Ba2 Bi1 Sb1 Zn1 (#36) by r2SCAN+rVV10 -> elastic constant C<sub>44</sub> 14.5 GPa, elastic constant C<sub>55</sub> 24.5 GPa, elastic constant C<sub>66</sub> 27.6 GPa
Bi1 Hf2 P1 (#194) by DFT (r2SCAN) -> elastic constant C<sub>11</sub> 184 GPa, elastic constant C<sub>12</sub> 75.9 GPa, elastic constant C<sub>13</sub> 90.8 GPa, elastic constant C<sub>33</sub> 204 GPa, elastic constant C<sub>44</sub> 105 GPa
MgZn<sub>2</sub>Br<sub>6</sub>·6H<sub>2</sub>O (#71) by r2SCAN+rVV10 -> elastic constant C<sub>44</sub> 1.6 GPa, elastic constant C<sub>55</sub> 2.9 GPa, elastic constant C<sub>66</sub> 0.9 GPa
Ni8 Ti1 Y3 (#160) by DFT (r2SCAN) -> elastic constant C<sub>11</sub> 211 GPa, elastic constant C<sub>12</sub> 105 GPa, elastic constant C<sub>13</sub> 95.8 GPa, elastic constant C<sub>33</sub> 231 GPa, elastic constant C<sub>44</sub> 49.7 GPa, elastic constant C<sub>14</sub> -4.2 GPa
SiO2 (Cc) by DFT (r2SCAN) -> elastic constant C<sub>46</sub> 8.4 GPa
C14H11Br2N (P21) by r2SCAN+rVV10 -> elastic constant C<sub>46</sub> -1.5 GPa
Al1 Bi1 O3 (#54) by DFT (r2SCAN) -> elastic constant C<sub>11</sub> 200 GPa, elastic constant C<sub>12</sub> 75.2 GPa, elastic constant C<sub>13</sub> 43.1 GPa, elastic constant C<sub>22</sub> 203 GPa, elastic constant C<sub>23</sub> 86.5 GPa, elastic constant C<sub>33</sub> 121 GPa
Pd1 Pt3 Sb8 (#148) by DFT (r2SCAN) -> elastic constant C<sub>15</sub> -0.1 GPa
Sr13Ir2 (P-1) by DFT (r2SCAN) -> elastic constant C<sub>11</sub> 24.0 GPa, elastic constant C<sub>12</sub> 6.3 GPa, elastic constant C<sub>13</sub> 6.5 GPa, elastic constant C<sub>22</sub> 24.8 GPa, elastic constant C<sub>23</sub> 9.4 GPa, elastic constant C<sub>33</sub> 26.0 GPa
Au1 Ba1 Sn1 (#44) by DFT (r2SCAN) -> elastic constant C<sub>44</sub> 27.0 GPa, elastic constant C<sub>55</sub> 34.8 GPa, elastic constant C<sub>66</sub> 24.3 GPa
Y4GeTe2S (P2/m) by r2SCAN+rVV10 -> elastic constant C<sub>46</sub> 21.9 GPa
As1 Cl1 Cu2 O4 (#11) by DFT (r2SCAN) -> elastic constant C<sub>11</sub> 76.1 GPa, elastic constant C<sub>12</sub> 51.0 GPa, elastic constant C<sub>13</sub> 44.7 GPa, elastic constant C<sub>22</sub> 122 GPa, elastic constant C<sub>23</sub> 60.1 GPa, elastic constant C<sub>33</sub> 204 GPa
In6 Mg5 Y1 (#71) by DFT (r2SCAN) -> elastic constant C<sub>44</sub> 23.6 GPa, elastic constant C<sub>55</sub> 27.0 GPa, elastic constant C<sub>66</sub> 18.6 GPa
beta-AgCuPO<sub>4</sub> by DFT (r2SCAN) -> elastic constant C<sub>11</sub> 87.0 GPa, elastic constant C<sub>12</sub> 68.2 GPa, elastic constant C<sub>13</sub> 57.2 GPa, elastic constant C<sub>22</sub> 121 GPa, elastic constant C<sub>23</sub> 62.5 GPa, elastic constant C<sub>33</sub> 108 GPa
C12H10Br2FeN2O6 (P21/c) by r2SCAN+rVV10 -> elastic constant C<sub>44</sub> 10.7 GPa, elastic constant C<sub>55</sub> 8.3 GPa, elastic constant C<sub>66</sub> 17.4 GPa, elastic constant C<sub>15</sub> 7.4 GPa, elastic constant C<sub>25</sub> 5.9 GPa, elastic constant C<sub>35</sub> 2.4 GPa
Cr1 F2 O8 P2 V1 (#2) by r2SCAN+U -> elastic constant C<sub>24</sub> -27.7 GPa, elastic constant C<sub>25</sub> -9.6 GPa, elastic constant C<sub>26</sub> 18.6 GPa, elastic constant C<sub>34</sub> -4.4 GPa, elastic constant C<sub>35</sub> 22.2 GPa, elastic constant C<sub>36</sub> 11.7 GPa